At the PBEsol ΔSCF on r²SCAN geometries level, a pair made of interstitial Ga and As incorporated on the N sublattice in wurtzite gallium(III) nitride (No. 186) (charge +3, atom: Ga with 3 N at 1.96 to 1.98 Å, 6 Ga at 2.45 to 2.62 Å and 1 As at 2.46 Å, part of the defect) (remark: such values missed their lab check, which had only other elements) shows a Ga 2p binding energy shift with respect to the pristine bulk of 2.44 eV.

At the PBE0-D3(BJ)/SMD//B3LYP-D4 level, the aqueous cleavage of the Ge-O bond of GeCl(OH)2-OGeH3 (a cluster model of GeO2) by F⁻ (3 further explicit waters, etchant at 1 mol/L, associative path) (remark: this method missed its lab check) shows an Int3 adduct free energy vs. free reactants (25 °C) of 28.8 kJ/mol, a free energy of the Ge–O bond-breaking transition state TS4 relative to the isolated reactants at 25 °C of 38.4 kJ/mol and a free energy of the product complex with respect to the isolated reactants at 25 °C of -2.7 kJ/mol.

At the harmonic transition-state theory on optB88-vdW//rev-vdW-DF2 level, the reaction Ti(N(CH3)2)2Cl2* → Ti(N(CH3)2)2Cl* + Cl* on N/Ti-terminated TiN(100) (remark: the same calculation in rev-vdW-DF2 missed its lab check on barriers) shows a log10 k_f(200 °C) in s⁻¹ of 1.9, a log10 k_f(300 °C) in s⁻¹ of 3.9, a log10 k_f(400 °C) in s⁻¹ of 5.4, a log10 of the backward rate constant in site⁻¹ s⁻¹ at 300 °C and unit coverages of 10.1 and a base-10 logarithm of the reactive sticking coefficient at 300 °C of 0.0.

According to HSE06 on r²SCAN geometries, a Zn atom (neighbours O at 1.98, 2.00, 2.01 and 2.09 Å; H at 1.81 Å; nearest metal Zn at 2.78 Å; 1.81 Å from the defect) at interstitial H (charge 0; as H on metal; nearest metals Zn at 1.8 Å, Zn at 1.9 Å, In at 2.5 Å, Ga at 2.8 Å and Zn at 3.4 Å) in amorphous phase of InGaZnO4 (3 K/ps quench) (remark: a learned potential made the glass; the structure isn't a minimum in HSE06; the isotropic part lacks core polarization; this form is never the stable one in HSE06) has a ⁶⁷Zn isotropic hf coupling of -39.7 MHz, a principal ⁶⁷Zn HFCC (smallest in magnitude) of -24.7 MHz, an intermediate-magnitude principal value of the ⁶⁷Zn hyperfine tensor of -40.7 MHz and a principal ⁶⁷Zn HFCC (largest in magnitude) of -53.7 MHz.

At the PBE0-D3(BJ)//ωB97X-D3(BJ) level, gaseous CoO(OH)2 (name: dihydroxooxocobalt) (remark: not checked against measurements) shows an adiabatic ionisation potential (AIP) for forming the rearranged cation of 9.60 eV, an EA_v of 2.12 eV, an adiabatic electron affinity of 3.07 eV and a vertical detachment energy (VDE) of the anion of 3.72 eV.

According to r²SCAN + Boltzmann transport with a constant relaxation time, anti-CdI2-type dititanium oxide (No. 164) (r2SCAN structure) (remark: this method missed its lab check on Hall coefficients for a constant mean free path; a component's sign depends on the scattering that is assumed) has a low-field ordinary Hall constant at 295 K for a field applied along the a direction (positive if hole-like) of -4.26 ×10⁻¹⁰ m³/C, an ordinary Hall resistivity per unit field ρ_H/B at 295 K for weak B along c (negative for electron-like conduction) of -2.14 ×10⁻¹⁰ m³/C and a directionally averaged low-field Hall coefficient R_0 at T = 295 K of -3.55 ×10⁻¹⁰ m³/C.

According to LAK on r²SCAN geometries, an O atom (bonded to 2 In and 2 Zn; 2.55 Å from the defect) at interstitial H (charge -1; as H on metal; nearest metals In at 1.8 Å, Zn at 1.9 Å, In at 2.7 Å, Zn at 2.8 Å and Zn at 3.6 Å) in a-In–Ga–Zn–O with cation ratio In:Ga:Zn = 5:1:3 (remark: such values missed their lab check; a learned potential made the glass; usually not the lowest form at this charge) has a ¹⁷O quadrupole coupling constant (C_Q) of 0.86 MHz.

According to HSE06 on r²SCAN+rVV10 geometries, oxygen-doped wurtzite AlN (12.5% of the anion sites) with 4.17% compensating cation vacancies (stress-free, Al46N42O6 cell) (remark: this method missed its lab check) has a calculated energy gap (counting any defect levels) of 4.52 eV.

According to ωB97M-V//ωB97X-D3(BJ), the gas-phase ligand exchange Rh(CH2CHCH2)(CO)2 + SiH2Cl2 → RhCl(CO)2 + SiH2ClCH2CHCH2 (remark: not checked against measurements) has a H(TS) − ΣH(isolated starting reactants) at 298 K for step 1 of 2 on the singlet path of 80.0 kJ/mol.

According to LAK on r²SCAN geometries, a Zn atom (neighbours O at 1.85, 1.89 and 1.94 Å; nearest metal Zn at 2.93 Å; 2.16 Å from the defect) at an O vacancy (charge +2; the missing O was bonded to 1 In and 3 Zn; nearest metals Zn at 2.0 Å, Zn at 2.2 Å, Zn at 2.5 Å, In at 2.6 Å and Zn at 3.4 Å) in amorphous In-Zn oxide (In:Zn = 1:1) (remark: such values missed their lab check; a learned potential made the glass) has an electric quadrupole interaction constant C_Q(⁶⁷Zn) of 53.4 MHz and an asymmetry parameter η of the electric field gradient tensor of 0.30.

According to scalar-relativistic r²SCAN, a pair of neutral Li and Ta atoms in vacuum (lowest electronic state found, classical scattering by the repulsive part of the potential, by centre-of-mass energy) (remark: not checked against measurements) has a momentum-transfer cross section at 100 eV of 2.10 Å², a momentum-transfer cross section at 300 eV of 1.13 Å², a momentum-transfer cross section at 1000 eV of 0.511 Å² and a momentum-transfer cross section at 3000 eV of 0.216 Å².

According to DFT-r2SCAN, InAs (F-43m) at a substitutional S doping level of 6.6×10²⁰ cm⁻³ (As-site dopant fraction x = 3.7%) (periodic array of neutral dopants, at the undoped r2SCAN+rVV10 lattice, no spin-orbit coupling) (remark: the same calculation in HSE06 missed its lab check) has a ΔE_BM (pristine host, rigid-band model, equal electron density) of 1.449 eV, an optical effective mass of the undoped host in the rigid-band approximation at the same electron concentration of 0.239 mₑ and an unscreened plasmon energy of the undoped host at matched electron density in the rigid-band approximation (RBA) of 1.95 eV.

According to LDA on PBEsol geometries, disorder due to antisite defects in intermetallic Al2Lu (No. 227) (long-range order parameter 0.01, where 1 is ordered and 0 random) (remark: the lattice partly rebuilt itself on relaxing; a cell changed shape, which a film might not allow) has an electronic density of states at the Fermi energy, N(E_F) of 0.58 states/(eV atom) and a per-atom energy increase over the pristine crystal of 0.268 eV atom⁻¹.

At the DD-PBE0 on HSE06 geometries level, interstitial Si in beta-silicon nitride (charge -1, spin 1/2, about Cs symmetry, nucleus: Si with 4 N at 1.72 to 1.80 Å, 2.84 Å from the atom with the most spin, mean of 2 alike) (remark: the isotropic part lacks core polarization) shows an isotropic part of the ²⁹Si hyperfine tensor of -6.61 MHz and a b(²⁹Si) (A∥ = a + 2b) of -0.42 MHz.

According to LAK + Boltzmann transport with a constant mean free path, L21 GaPd2Sc (r2SCAN structure) (remark: not checked against measurements; the lattice has imaginary phonons at 295 K in one or more functionals) has a transverse orbital magnetoresistance ratio averaged over three axes for field times mean free path of 100 T nm of 0.90 %, a transverse orbital magnetoresistance ratio averaged over three axes for field times mean free path of 1000 T nm of 26 %, an orbital LMR at B × MFP = 100 T nm (mean of three axes) of 0.28 % and an orbital LMR at B × MFP = 1000 T nm (mean of three axes) of 7.8 %.

According to ωB97M-V/SMD//B3LYP-D4, Si–O bond cleavage in SiH3–OSiH3 (HSQ cluster model) by H3PO4 in aqueous solution (3 further explicit waters, etchant at 1 mol/L, direct path with no adduct) (remark: this method missed its lab check; the change with temperature is unreliable; a lower path may exist) has a Gibbs free energy barrier at 80 °C (largest rise from the reactants or any preceding minimum) of 72.7 kJ/mol, a log10(k_Eyring/s⁻¹) per bond at 80 °C with 1 mol/L etchant of 2.1, a Gibbs free energy barrier at 160 °C (largest rise from the reactants or any preceding minimum) of 87.6 kJ/mol and a log10(k_Eyring/s⁻¹) per bond at 160 °C with 1 mol/L etchant of 2.4.

At the r²SCAN+rVV10//rev-vdW-DF2 level, CCCC dissociation into CCC and atomic C on the Al-terminated (001) surface of θ-CuAl2 (remark: the same calculation in rev-vdW-DF2 missed its lab check; a much lower path may exist) shows an activation barrier relative to the adsorbed reactant of 1.47 eV.

At the DFT-r2SCAN level, Be-Sn co-doped wurtzite AlN with 4.17% Be and 4.17% Sn on the cation sites (stress-free, one quasi-random Al44Be2Sn2N48 cell, single domain) (remark: not checked against measurements) shows a piezoelectric modulus e33 of 1.45 C m⁻², a piezoelectric modulus e31 of -0.56 C m⁻², a piezoelectric modulus e15 of -0.29 C m⁻² and an effective piezoelectric stress coefficient e31,f of a clamped film of -0.96 C m⁻².

According to r²SCAN + one-dimensional multiphonon theory with HSE06 coupling, H in an interstitial position in diamond cubic silicon (No. 227) (net spin 0 μB at charge +1 and 1 μB at charge 0) (remark: one charge is never the lowest (negative U); from an extrapolated curve; other routes probably dominate; such values missed their lab check badly, and real capture can be far faster) has an electron capture cross-section σ_n at 300 K via direct multiphonon emission, defect charge q = +1 before capture of 1.5e-14 cm².

According to DFT-HSE06, Ge diffusing interstitially in ZB gallium(III) arsenide (path: the lowest for long-range travel, charge +2) has a migration energy ΔE_m of 1.44 eV.

According to r²SCAN+rVV10, a (10-10) slab in vacuum with 6 cation layers cleaved from bulk wurtzite AlN (space group P6_3mc) (in-plane lattice relaxed, with areas as cut, bare) (remark: not checked against measurements) has a layer-averaged bond length for cation layer 1 (layer 1 outermost, both faces averaged) of 1.845 Å, a layer-averaged bond length for cation layer 2 (layer 1 outermost, both faces averaged) of 1.893 Å and a layer-averaged bond length for cation layer 3 (layer 1 outermost, both faces averaged) of 1.892 Å.

According to LAK + Boltzmann transport with a constant relaxation time, Bi2Nb3S6 (bismuth niobium sulfide) (No. 193) (r2SCAN structure) (remark: the same calculation in r2SCAN missed its lab check on Hall coefficients for a constant mean free path) has a low-field ordinary Hall constant at 295 K for a field applied along the a direction (positive if hole-like) of 10.3 ×10⁻¹⁰ m³/C, an ordinary Hall resistivity per unit field ρ_H/B at 295 K for weak B along c (negative for electron-like conduction) of 39.4 ×10⁻¹⁰ m³/C and a directionally averaged low-field Hall coefficient R_0 at T = 295 K of 20.0 ×10⁻¹⁰ m³/C.

At the HSE06 on r²SCAN geometries level, an O atom (bonded to 2 Ga and 1 Zn; 3.12 Å from the defect) at an O vacancy (charge 0; the missing O was bonded to 1 In, 1 Ga and 1 Zn; nearest metals Zn at 1.5 Å, Ga at 1.6 Å, In at 2.5 Å, Ga at 3.1 Å and Ga at 3.1 Å) in a-In–Ga–Zn–O with cation ratio In:Ga:Zn = 1:3:2 (remark: such values missed their lab check; a learned potential made the glass) shows a ¹⁷O quadrupole coupling constant (C_Q) of 4.91 MHz.

According to LAK on r²SCAN geometries, an In atom (neighbours O at 2.12, 2.16, 2.20, 2.22, 2.23 and 2.30 Å; nearest metal Zn at 2.89 Å; 4.72 Å from the defect) at an O vacancy (charge +1; the missing O was bonded to 1 In, 2 Ga and 1 Zn; nearest metals Ga at 1.8 Å, Ga at 1.9 Å, In at 2.2 Å, Zn at 2.2 Å and In at 3.7 Å) in a-In–Ga–Zn–O with cation ratio In:Ga:Zn = 2:1:1 (remark: a learned potential made the glass; this form is never the stable one in HSE06) has a N_s↑ − N_s↓ in the atom's PAW sphere of 0.002 electrons, a p-orbital spin population in the atom's PAW sphere of 0.001 electrons and a n_d↑ − n_d↓ in the atom's PAW sphere of 0.000 electrons.

According to rev-vdW-DF2, Al(CH3)2Br adsorbate on Al-terminated γ-TiAl (110) has a change in zero-point energy upon adsorption of 0.01 eV, a Bader charge on the adsorbate (net) of -1.10 e, a ΔWF on adsorption, 1.37 nm² per adsorbate of 0.17 eV and a highest harmonic vibrational frequency of the adsorbate of 3010 cm⁻¹.

According to TASK, V_O + 2 H near the a-SiO2/a-InGaZnO4 interface (0.7 Å into the amorphous InGaZnO4 from interface 2) (remark: one site in one model; shallow levels aren't counted; the passivant doesn't stay bonded at the defect; includes a wider rearrangement of the stack; its depth differs with its charge) has a stable charge state at the a-InGaZnO4 VBM of 4 e and a stable charge state with the Fermi level at the conduction band minimum of a-InGaZnO4 of 0.00 e.

At the B2GP-PLYP-D3(BJ)//ωB97X-D3(BJ) level, the gas-phase dissociative ionization e⁻ + ScCl3(SMe2) → ScCl2(SMe2) + Cl⁺ + 2 e⁻ (remark: not checked against measurements) shows a minimum energy thermochemically required for the reaction at 0 K of 18.34 eV.

At the ωB97M-V//ωB97X-D3(BJ) level, the gas-phase dissociative ionization e⁻ + GaMe(iPr) → GaMe + iPr⁺ + 2 e⁻ (remark: not checked against measurements) shows a minimum energy thermochemically required for the reaction at 0 K of 8.20 eV.

At the rev-vdW-DF2 level, cleavage of SiCl2N(CH3)2* into N(CH3)2* and SiCl2* on PtSi(011) terminated by Si (axis convention b < a < c) shows a length of the breaking N-Si bond in the transition state of 2.66 Å, a TS imaginary mode frequency with a frozen slab (absolute value) of 113 cm⁻¹, a Bader charge on the adsorbate in the transition state (net) of -0.31 e and a zero-point energy contribution to the forward activation barrier of -0.06 eV.

According to DFT-PBEsol, cleavage fracture on a (0001) plane decorated with Zn_Co substitutional defects in cobalt (No. 194) (4.78 Zn per nm² or 1 per 4 primitive cells of the plane, neutral cell, cut between atomic planes 1.98 Å apart) has a traction at a rigid opening displacement of 0.25 Å of 26.5 GPa, a traction at a rigid opening displacement of 0.45 Å of 33.0 GPa, a traction at a rigid opening displacement of 0.53 Å of 33.3 GPa, a traction at a rigid opening displacement of 0.65 Å of 32.5 GPa, a traction at a rigid opening displacement of 0.9 Å of 27.6 GPa and a traction at a rigid opening displacement of 1.4 Å of 16.1 GPa.

According to rev-vdW-DF2, CNH* on W(110) (remark: this method missed its lab check) has a formation energy E_f with respect to gaseous CH4, NH3 and H2 of 0.37 eV.

At the HSE06 on r²SCAN geometries level, a Ga atom (bonded to 4 O; 3.30 Å from the defect) (the higher in coupling of 2 such) at an O vacancy (charge 0; the missing O was bonded to 1 Ga and 3 Zn; nearest metals Zn at 1.5 Å, Ga at 1.7 Å, Zn at 1.8 Å, Zn at 2.5 Å and Ga at 3.3 Å) in amorphous Ga-Zn oxide (Ga:Zn = 1:1) (remark: such values missed their lab check; a learned potential made the glass; the sign means little, as η is near 1) shows a gallium-71 quadrupolar coupling C_Q of -21.0 MHz.